r²SCAN+rVV10 gives the reaction Ru(chd)(CO)3 → Ru(chd)(CO)2* + CO* (Ru(chd)(CO)3 = tricarbonyl(1,3-cyclohexadiene)ruthenium) at a full inhibitor layer of butanal (bound by butanal → C4H7O* + ½ H2; 3.8 per nm²) on bare (0001) face of ruthenium (simulation cell cross-section 1.57 nm²) (remark: an unconfirmed saddle) a reacting Ru-C distance at the transition state (shorter of two) of 2.00 Å and a reacting Ru-C distance at the transition state (longer of two) of 2.56 Å.